1. SiC (space group P6₃mc), oxygen replacing carbon at the silicon-core 30° Shockley partial basal dislocation, 4H polytype, Burgers vector 1/3⟨1-100⟩, line along ⟨11-20⟩, glide plane (0001), core structure: glide set, with its core atoms paired along the line, one defect per 12.3 Å of line: r²SCAN (remark: not checked against measurements) transition level above the bulk valence band (+2/+1, at the core) 1.16 eV, transition level above the bulk valence band (+1/0, at the core) 1.29 eV, transition level above the bulk valence band (+2/+1, in the bulk) 1.70 eV, transition level above the bulk valence band (+1/0, in the bulk) 1.97 eV
2. Si (space group Fd-3m), Fe_Si at the extrinsic Frank partial, Burgers vector 1/3⟨111⟩, line along ⟨110⟩, fault plane (111), core structure: 5/7 ring, with every atom fourfold, one defect per 15.4 Å of line: r²SCAN (remark: not checked against measurements) transition level above the bulk valence band (+1/0, in the bulk) 0.07 eV, transition level above the bulk valence band (0/-1, in the bulk) 0.34 eV
3. GaAs (space group F-43m), substitutional Zn on the Ga site at the Ga-core 30° Shockley partial, Burgers vector 1/6⟨112⟩, line along ⟨110⟩, glide plane (111), core structure: glide set, with its core atoms paired along the line, one defect per 16.0 Å of line: r²SCAN (remark: not checked against measurements; includes the potential of a charged line, which depends on the cell) transition level above the bulk valence band (+1/-1, at the core) 0.57 eV